DFT results

| Compound | Space group | Functional | Result |
|---|---|---|---|
| magnesium hexafluorotitanate | R-3 | r2SCAN meta-GGA | volume 13.2 Å³/atom |
| ErOsSi | P4/nmm | r2SCAN meta-GGA | density 11.29 g/cm³; energy above competing phases 49 meV/atom; states at Fermi level 0.62 per eV per atom |